Computed values

Cu3NiCo (space group R-3m, #166) by r2SCAN (remark: the magnetic order is undecided) → magnetization M 0.00 μ_B/atom
TaInS4 (space group P2/c, #13) by r²SCAN+rVV10 → magnetization M 0.00 μ_B/atom